Computed values

## amorphous In-Ga-Zn oxide (In:Ga:Zn = 10:1:1), In atom (bonded to 5 O; 3.08 Å from the defect) at an O vacancy (charge 0; the missing O was bonded to 3 In; nearest metals In at 1.7 Å, In at 2.1 Å, In at 2.1 Å, In at 3.1 Å and In at 3.6 Å)
HSE06 on r²SCAN geometries results
remark: such values missed their lab check, which had only other elements; a learned potential made the glass; the sign means little, as η is near 1
indium-115 quadrupolar coupling C_Q: -203 MHz

## low-density amorphous structure of InGaZnO4 at 4.75 grams per cubic centimetre, In atom (bonded to 5 O; 3.87 Å from the defect) at interstitial H (charge +1; as a hydroxyl; nearest metals Zn at 2.4 Å, Ga at 2.5 Å, Zn at 2.7 Å, Zn at 3.3 Å and Zn at 3.3 Å)
HSE06 on r²SCAN geometries results
remark: such values missed their lab check, which had only other elements; a learned potential made the glass; includes a lasting rearrangement of the glass
indium-115 quadrupolar coupling C_Q: -211 MHz

## amorphous In-Ga-Zn oxide (In:Ga:Zn = 4:2:3), In atom (bonded to 5 O; 3.78 Å from the defect) at interstitial H (charge +1; as a hydroxyl; nearest metals Zn at 2.5 Å, In at 2.6 Å, Ga at 2.6 Å, In at 3.3 Å and Ga at 3.4 Å)
HSE06 on r²SCAN geometries results
remark: such values missed their lab check, which had only other elements; a learned potential made the glass; includes a lasting rearrangement of the glass
indium-115 quadrupolar coupling C_Q: 222 MHz

## In-Zn-O in the amorphous phase (In:Zn at. ratio 1:1), In atom (with a share of the trapped electrons; neighbours O at 2.08, 2.15, 2.26 and 2.31 Å; nearest metal In at 2.87 Å; 2.76 Å from the defect) at interstitial H (charge -1; as a hydroxyl; nearest metals Zn at 2.5 Å, Zn at 2.6 Å, Zn at 2.7 Å, In at 2.8 Å and Zn at 3.0 Å)
DFT (r2SCAN) results
remark: such values missed their lab check, which had only other elements; a learned potential made the glass; it may ionize in a larger cell; metals trap two of the electrons, and in HSE06 such forms are almost never as stable as charge +1; includes a lasting rearrangement of the glass
indium-115 quadrupolar coupling C_Q: 175 MHz
electric-field-gradient (EFG) asymmetry η: 0.61

## In-Ga-O in the amorphous phase (In:Ga at. ratio 2:1), In atom (bonded to 5 O; 2.64 Å from the defect) at interstitial H (charge -1; as a hydroxyl; nearest metals In at 2.5 Å, Ga at 2.5 Å, In at 2.6 Å, In at 2.6 Å and In at 2.9 Å)
DFT (r2SCAN) results
remark: such values missed their lab check, which had only other elements; a learned potential made the glass; it may ionize in a larger cell; metals trap two of the electrons, and in HSE06 such forms are almost never as stable as charge +1; includes a lasting rearrangement of the glass
indium-115 quadrupolar coupling C_Q: -107 MHz
electric-field-gradient (EFG) asymmetry η: 0.28

## amorphous In-Ga-Zn oxide (In:Ga:Zn = 3:1:1), In atom (with a share of the trapped electrons; neighbours O at 2.08, 2.26, 2.30 and 2.30 Å; nearest metal Zn at 2.89 Å; 1.92 Å from the defect) at an O vacancy (charge 0; the missing O was bonded to 2 In and 1 Zn; nearest metals In at 1.7 Å, Zn at 1.8 Å, In at 1.9 Å, In at 3.3 Å and Zn at 3.3 Å)
LAK on r²SCAN geometries results
remark: such values missed their lab check, which had only other elements; a learned potential made the glass; it may ionize in a larger cell; includes a lasting rearrangement of the glass
indium-115 quadrupolar coupling C_Q: -370 MHz
electric-field-gradient (EFG) asymmetry η: 0.51

## amorphous 2:1:1 indium-gallium-zinc oxide, In atom (bonded to 6 O; 3.40 Å from the defect) at interstitial H (charge -1; as a hydroxyl; nearest metals Zn at 2.4 Å, Zn at 2.5 Å, In at 2.6 Å, In at 2.8 Å and In at 3.0 Å)
LAK on r²SCAN geometries results
remark: such values missed their lab check, which had only other elements; a learned potential made the glass; metals trap two of the electrons, and in HSE06 such forms are almost never as stable as charge +1
indium-115 quadrupolar coupling C_Q: -152 MHz

## amorphous 5:1:3 indium-gallium-zinc oxide, In atom (bonded to 6 O at 2.11 to 2.40 Å) (the higher in coupling of 2 such), sample 1, generated by quenching, no defect introduced
DFT (r2SCAN) results
remark: such values missed their lab check, which had only other elements; a learned potential made the glass
indium-115 quadrupolar coupling C_Q: 102 MHz
electric-field-gradient (EFG) asymmetry η: 0.83

## In-Zn-O in the amorphous phase (In:Zn at. ratio 5:1), In atom (neighbours O at 2.03, 2.09, 2.11, 2.26 and 2.28 Å; nearest metal In at 2.99 Å; 2.39 Å from the defect) at interstitial H (charge +1; as a hydroxyl; nearest metals In at 2.4 Å, Zn at 2.5 Å, In at 2.6 Å, Zn at 2.9 Å and In at 3.2 Å)
HSE06 on r²SCAN geometries results
remark: such values missed their lab check, which had only other elements; a learned potential made the glass
indium-115 quadrupolar coupling C_Q: 333 MHz
electric-field-gradient (EFG) asymmetry η: 0.28

## In-Zn-O in the amorphous phase (In:Zn at. ratio 1:5), In atom (bonded to 5 O; 3.43 Å from the defect) at an O vacancy holding one H (charge -1; as H on metal; the missing O was bonded to 4 Zn; nearest metals Zn at 1.8 Å, Zn at 1.9 Å, Zn at 2.4 Å, Zn at 2.6 Å and Zn at 3.2 Å)
HSE06 on r²SCAN geometries results
remark: such values missed their lab check, which had only other elements; a learned potential made the glass; it may ionize in a larger cell; metals trap two of the electrons, and in HSE06 such forms are almost never as stable as charge +1
indium-115 quadrupolar coupling C_Q: 113 MHz

## amorphous In-Ga oxide (In:Ga = 3:1), In atom (bonded to 6 O at 2.09 to 2.28 Å), defect-free, quenched sample 1
DFT (r2SCAN) results
remark: such values missed their lab check, which had only other elements; a learned potential made the glass; the sign means little, as η is near 1
indium-115 quadrupolar coupling C_Q: -133 MHz
electric-field-gradient (EFG) asymmetry η: 0.94

## amorphous In-Ga-Zn oxide (In:Ga:Zn = 2:3:1), In atom (with a share of the trapped electrons; neighbours O at 2.07, 2.14, 2.16 and 2.21 Å; nearest metal Ga at 2.68 Å; 2.1 Å from the defect) at an O vacancy holding one H (charge -1; as H on metal; the missing O was bonded to 1 In and 2 Ga; nearest metals Ga at 1.8 Å, Ga at 1.8 Å, In at 2.1 Å, Ga at 3.6 Å and Ga at 3.6 Å)
DFT (r2SCAN) results
remark: such values missed their lab check, which had only other elements; a learned potential made the glass; it may ionize in a larger cell; metals trap two of the electrons, and in HSE06 such forms are almost never as stable as charge +1
indium-115 quadrupolar coupling C_Q: 344 MHz
electric-field-gradient (EFG) asymmetry η: 0.08

## amorphous 3:1:2 indium-gallium-zinc oxide, In atom (bonded to 6 O at 2.13 to 2.32 Å), sample 1, generated by quenching, no defect introduced
LAK on r²SCAN geometries results
remark: such values missed their lab check, which had only other elements; a learned potential made the glass; the sign means little, as η is near 1
indium-115 quadrupolar coupling C_Q: -82 MHz

## In-Ga-O in the amorphous phase (In:Ga at. ratio 1:5), In atom (bonded to 6 O; 2.48 Å from the defect) at interstitial H (charge +1; as a hydroxyl; nearest metals Ga at 2.4 Å, Ga at 2.5 Å, In at 2.5 Å, Ga at 2.8 Å and Ga at 2.9 Å)
LAK on r²SCAN geometries results
remark: such values missed their lab check, which had only other elements; a learned potential made the glass
indium-115 quadrupolar coupling C_Q: -158 MHz

## amorphous In2O3, In atom (bonded to 6 O at 2.08 to 2.27 Å), sample 2, generated by quenching, no defect introduced
LAK on r²SCAN geometries results
remark: such values missed their lab check, which had only other elements; a learned potential made the glass
indium-115 quadrupolar coupling C_Q: 200 MHz

## amorphous 4:1:1 indium-gallium-zinc oxide, In atom (bonded to 6 O; 3.93 Å from the defect) at an O vacancy (charge +2; the missing O was bonded to 4 In; nearest metals In at 2.3 Å, In at 2.3 Å, In at 2.5 Å, In at 2.6 Å and Ga at 3.7 Å)
DFT (r2SCAN) results
remark: such values missed their lab check, which had only other elements; a learned potential made the glass
indium-115 quadrupolar coupling C_Q: 291 MHz
electric-field-gradient (EFG) asymmetry η: 0.48

## amorphous 1:3:2 indium-gallium-zinc oxide, In atom (bonded to 5 O; 2.56 Å from the defect) at interstitial H (charge +1; as a hydroxyl; nearest metals Zn at 2.4 Å, Zn at 2.5 Å, In at 2.6 Å, Ga at 2.6 Å and In at 2.7 Å)
DFT (r2SCAN) results
remark: such values missed their lab check, which had only other elements; a learned potential made the glass
indium-115 quadrupolar coupling C_Q: 226 MHz
electric-field-gradient (EFG) asymmetry η: 0.63

## amorphous In-Ga-Zn oxide (In:Ga:Zn = 1:1:4), In atom (bonded to 5 O; 2.52 Å from the defect) at interstitial H (charge -1; as a hydroxyl; nearest metals Zn at 2.5 Å, In at 2.5 Å, Zn at 2.6 Å, Zn at 2.6 Å and In at 2.7 Å)
HSE06 on r²SCAN geometries results
remark: such values missed their lab check, which had only other elements; a learned potential made the glass; it may ionize in a larger cell; metals trap two of the electrons, and in HSE06 such forms are almost never as stable as charge +1; includes a lasting rearrangement of the glass
indium-115 quadrupolar coupling C_Q: -93 MHz

## amorphous 3:2:1 indium-gallium-zinc oxide, In atom (bonded to 5 O at 2.04 to 2.24 Å), sample 2, generated by quenching, no defect introduced
LAK on r²SCAN geometries results
remark: such values missed their lab check, which had only other elements; a learned potential made the glass
indium-115 quadrupolar coupling C_Q: -252 MHz

## amorphous In-Zn oxide (In:Zn = 2:1), In atom (bonded to 5 O at 2.09 to 2.19 Å), defect-free, quenched sample 1
HSE06 on r²SCAN geometries results
remark: such values missed their lab check, which had only other elements; a learned potential made the glass; the sign means little, as η is near 1
indium-115 quadrupolar coupling C_Q: -257 MHz

## amorphous 5:1:6 indium-gallium-zinc oxide, In atom (bonded to 5 O at 2.08 to 2.33 Å), sample 3, generated by quenching, no defect introduced
LAK on r²SCAN geometries results
remark: such values missed their lab check, which had only other elements; a learned potential made the glass
indium-115 quadrupolar coupling C_Q: -210 MHz

## amorphous 2:1:2 indium-gallium-zinc oxide, In atom (bonded to 6 O; 3.92 Å from the defect) at interstitial H (charge -1; as H on metal; nearest metals In at 1.9 Å, In at 2.0 Å, Zn at 3.1 Å, Zn at 3.2 Å and In at 3.3 Å)
DFT (r2SCAN) results
remark: such values missed their lab check, which had only other elements; a learned potential made the glass; the structure isn't a minimum in HSE06; usually not the lowest form at this charge; the sign means little, as η is near 1
indium-115 quadrupolar coupling C_Q: -152 MHz
electric-field-gradient (EFG) asymmetry η: 0.94